Simulation summary

Within BEEF-vdW, the (110) surface of TiW in Cmme (6.4 Å film) (remark: doubtful: it includes the strain energy of another functional's geometry) is found to have an E<sub>surf</sub> of 2.84 J m⁻².
Within HISS, a (001)-oriented HfAs surface in Cmcm (10.9 Å thick) (remark: doubtful: it includes the strain energy of another functional's geometry) is found to have an E<sub>surf</sub> of 1.96 J m⁻².
Within GGA-PBEsol, the (010) surface of MnP-type IrSi in Pnma (9.7 Å film) is found to have an E<sub>surf</sub> of 2.16 J m⁻².
Within HSE, a (11-20)-oriented Ga<sub>4</sub>YbMg surface in P-6m2 (8.7 Å thick) (remark: doubtful: it includes the strain energy of another functional's geometry) is found to have an E<sub>surf</sub> of 0.97 J m⁻².
a (001)-oriented CuBa<sub>2</sub>O<sub>4</sub> surface in I4/mmm (6.4 Å thick) was studied in r2SCAN+D3(BJ)-ATM, where its E<sub>surf</sub> equals 0.51 J m⁻².
a (010)-oriented TiHfN<sub>2</sub> surface in Pmmn (8.7 Å thick) was studied in r²SCAN, where its E<sub>surf</sub> equals 1.64 J m⁻².
a (11-20)-oriented ZnAgPt<sub>2</sub>Sc<sub>4</sub> surface in R-3m (7.0 Å thick) was studied in GGA-PBEsol, where its E<sub>surf</sub> equals 1.33 J m⁻².
The (110) surface of Y2Cu2Ga in Cmmm (7.7 Å film) was studied in optPBE-vdW (remark: doubtful: it includes the strain energy of another functional's geometry), where its E<sub>surf</sub> equals 1.35 J m⁻².
Within DFT-LDA, a (100)-oriented Hf<sub>2</sub>Te<sub>3</sub> surface in P2<sub>1</sub>/m (13.9 Å thick) (remark: doubtful: it includes the strain energy of another functional's geometry) is found to have an E<sub>surf</sub> of 0.77 J m⁻².
Within HSE, a (100)-oriented Al<sub>2</sub>CuNiLa surface in P4/nmm (6.3 Å thick) (remark: doubtful: it includes the strain energy of another functional's geometry) is found to have an E<sub>surf</sub> of 1.31 J m⁻².
Within HISS, a (100)-oriented ZnCdO<sub>2</sub> surface in Pna2<sub>1</sub> (5.9 Å thick) (remark: doubtful: it includes the strain energy of another functional's geometry) is found to have an E<sub>surf</sub> of 0.84 J m⁻².
The (10-10) surface of HfTa2Nb2 in R-3m (10.9 Å film) was studied in r²SCAN, where its E<sub>surf</sub> equals 2.47 J m⁻².
a (11-20)-oriented GaIn<sub>3</sub>As<sub>4</sub> surface in P3m1 (4.2 Å thick) was studied in GGA-PBEsol, where its E<sub>surf</sub> equals 0.43 J m⁻².
Within HSE, the (11-20) surface of Ta2TiSiC4 in P3m1 (8.2 Å film) (remark: doubtful: it includes the strain energy of another functional's geometry) is found to have an E<sub>surf</sub> of 2.05 J m⁻².
a (010)-oriented Sc<sub>6</sub>Te<sub>3</sub>SeS<sub>2</sub> surface in C2/m (11.6 Å thick) was studied in HSE (remark: doubtful: it includes the strain energy of another functional's geometry), where its E<sub>surf</sub> equals 0.96 J m⁻².
a (010)-oriented MoTa<sub>2</sub>Zr<sub>2</sub>C<sub>5</sub> surface in Imm2 (9.0 Å thick) was studied in vdW-DF3-opt1 (remark: doubtful: it includes the strain energy of another functional's geometry), where its E<sub>surf</sub> equals 1.76 J m⁻².